Computed values

Calculations on Cs$_2$SnF$_6$ (cesium tin fluoride) (No. 225) with PBEsol yield a shear modulus (Hill average) of 8.01 GPa, a Young's modulus (Hill average) of 21.25 GPa, an elastic constant C11 of 30.50 GPa, an elastic constant C12 of 15.31 GPa and an elastic constant C44 of 8.31 GPa.

With GFN1-xTB (tight binding), we obtain for In$_3$P$_2$As (No. 9) ([001] axis strained uniaxially by -1%) an energy relative to the unstrained cell of 0.490 meV/atom and a uniaxial stress, positive in tension of -0.595 GPa.

With revPBE, we obtain for FeAu2Cu (C2/m) (at 3 GPa) a net moment of 0.74 μB per atom.

With PBEsol, we obtain for CdMnTe$_2$ (cadmium manganese telluride) (No. 156) (remark: not the ground state) a lowest optical phonon at the zone centre (negative if imaginary) of 30.91 cm⁻¹.

Calculations on Pb4TiRuTa2O12 (I4/mmm) with MACE-MPA-0 (machine-learned potential) (remark: without LO-TO splitting) yield a top optical phonon of 800 cm⁻¹.

Calculations on Pb$_2$ScNbO$_6$ (lead scandium niobium oxide) (No. 25) with PBE (remark: doubtful) yield a hole mass (harmonic mean over directions) of 0.601 m_e.

With optB88-vdW, we obtain for Al$_2$B$_2$N$_3$P (No. 187) an energy of formation of 0.86 eV per atom.

Calculations on Sc$_2$GaAlO$_6$ (scandium gallium aluminum oxide) (No. 8) with MACE-MPA-0 (machine-learned potential) yield a volume of 11.4 Å³ per atom.

With SevenNet-0 (machine-learned potential), we obtain for hcp Ir (No. 194) (biaxially strained by -2% in the (0001) plane) a lowest optical phonon at the zone centre (negative if imaginary) of 56.38 cm⁻¹.

With SevenNet-0 (machine-learned potential), we obtain for D022 TaAl$_3$ a lowest optical phonon at the zone centre (negative if imaginary) of 122.2 cm⁻¹.

Calculations on HfZrNb$_2$O$_8$ (hafnium zirconium niobium oxide) (No. 10) with PBE yield a lattice constant a of 6.179 Å, a lattice constant b of 3.568 Å, a lattice constant c of 6.194 Å, a density of 7.523 g/cm³, a mean distance to the nearest neighbour of 2.173 Å and a β of the conventional cell of 109.4 °.

Calculations on TlH (thallium hydride) (No. 225) with PBEsol yield a density of 10.10 g/cm³, a mean distance to the nearest neighbour of 2.566 Å, a lattice constant a of 5.131 Å and a mean distance from the H site to its 6 nearest neighbours of 2.566 Å.